We ran DFT (r2SCAN) on orthorhombic tin(II) chloride fluoride [#62] and found that its high-frequency dielectric constant ε∞ (r2SCAN) is 3.91.

When SrCu2O2 [I41/amd] is calculated with a calculation of effective masses (r2SCAN on HSE06's structure, without spin-orbit coupling), the minimum eigenvalue of the hole effective-mass tensor is 1.56 m0, the hole effective mass in the heaviest direction is 5.15 m0, the VB1–VB2 splitting at the VBM is 0.00 eV, the minimum energy separation to the next conduction band for states near the CBM is 0.00 eV and the closest approach in energy of the top valence band to the next lower band around the VBM is 0.00 eV.